First-principles data

Crystal	Symmetry	Functional	net magnetic moment μ [μB/atom]
Ag2HgSiTe3Se	No. 8	r²SCAN+rVV10	0.0
rhombohedral BiAlO3	-	r²SCANh	0.0
Na2PdH4	I4/mmm	r2SCAN	0.0
L12 trititanium aluminide	No. 221	r2SCAN	0.0